Simulation summary

| Compound | System | Functional | Shortest bond length Si-Co [Å] | Longest bond length Si-Co [Å] | Shortest bond length Si-Si [Å] | Longest bond length Si-Si [Å] | Bond length Si-N (to the adsorbate) [Å] |
|---|---|---|---|---|---|---|---|
| CoSi2(111) without adsorbates, its outer trilayer consisting of one Co plane between two Si planes | surface Si atom (bonded to 3 Co and 2 Si, and to N of the adsorbate; 0.1 Å above the adsorbate-free surface's top heavy atom; one of 3 alike) beside intact adsorbed Hf(NEtMe)4, θ = 0.91 nm⁻² | r2SCAN+rVV10 | 2.27 | 2.29 | 2.59 | 2.61 | 1.87 |